[r2SCAN+rVV10] orthorhombic cesium lanthanum silver selenide (CsLa2AgSe4) (Cmcm, No. 63): cell volume per atom = 31.1 Å³/atom
[r2SCANh] monoclinic strontium zinc sulfide (SrZn15S16) (P21, No. 4): formation energy per atom = -1.08 eV per atom
[DFT-r2SCAN] cubic Sc-Co-Al compound ScCo2Al (Fm-3m, No. 225), (331) face: surface formation energy = 2.07 J/m2
[DFT-r2SCAN] orthorhombic strontium bismuth vanadium oxide (Sr2BiVO6) (Cmc21, No. 36), (130) face: ionization potential = 4.79 eV
[r2SCAN+rVV10] monoclinic lead titanium iodide (PbTiI6) (C2/c, No. 15): net magnetic moment μ = 0.00 μB per atom
[DFT-r2SCAN] orthorhombic CdIn2GeN4 (Pmn21, No. 31): G-modulus = 64 GPa, Young modulus = 169 GPa
[DFT-r2SCAN] Sc3Ti13C8 (R-3m): formation energy per atom = -0.68 eV per atom
[DFT-r2SCAN] monoclinic tin silicide (SnSi9) (P21, No. 4), (10-1) face: surface formation energy = 1.29 J/m2